Calculated properties

NaHTe (space group C2) by PET-OMAD-S (machine-learned potential) → bulk modulus 9 GPa
HfScZn2 (space group Fm-3m, No. 225) by HSE06 → bulk modulus 97 GPa
CdHg2Zn2Se5 (space group I-4m2, No. 119) by PBEsol → bulk modulus 56 GPa
Cu2SiSeS3 (space group P1, No. 1) by PET-OMAD-S (machine-learned potential) → bulk modulus 46 GPa
KRb2Cu3As2 (space group R-3m, No. 166) by PET-MAD-S 1.6 (machine-learned potential) → bulk modulus 22 GPa
BaSrRu4P4 (space group Cmmm, No. 65) by PBEsol → bulk modulus 98 GPa
Li3AlP2 (space group Ibam) by PET-OMAD-S (machine-learned potential) → bulk modulus 42 GPa
SiGe13 (space group I-4m2, No. 119) by PET-OMat-S (machine-learned potential) → bulk modulus 58 GPa
InAu2AsSe4 (space group P1) by r2SCAN → bulk modulus 17 GPa
KNaSn2Br6 (space group R3, No. 146) by PBEsol → bulk modulus 19 GPa
W2TaAl (space group P42/mmc) by PBEsol → bulk modulus 242 GPa
Ag2TiS3 (space group Cmc21, No. 36) by r2SCAN → bulk modulus 45 GPa
Mg2HfS3O (space group Cm) by HSE06 → bulk modulus 39 GPa
MgZr2Cu (space group P4mm, No. 99) by PET-MAD-S 1.6 (machine-learned potential) → bulk modulus 66 GPa
PbMgSeTe (space group R3m, No. 160) by PBEsol → bulk modulus 52 GPa
SrCaAu2Ga2 (space group P-3m1, No. 164) by PBEsol → bulk modulus 61 GPa
NbIr5 (space group Cmmm) by PBEsol → bulk modulus 353 GPa
Hf4ZnAlC2 (space group P-6m2, No. 187) by PBEsol → bulk modulus 138 GPa
GaIn2B2N5 (space group Cm, No. 8) by PBEsol → bulk modulus 208 GPa
B4PAsSb2 (space group Amm2, No. 38) by PBEsol → bulk modulus 125 GPa
FeRu3Al8 (space group Immm) by r2SCAN → bulk modulus 179 GPa
MgSiPAs (space group I212121, No. 24) by PBEsol → bulk modulus 69 GPa
Ir2SnPb3 (space group Pn-3m, No. 224) by HSE06 → bulk modulus 107 GPa
CsVOBr4 (space group C2) by PET-OMAD-S (machine-learned potential) → bulk modulus 8 GPa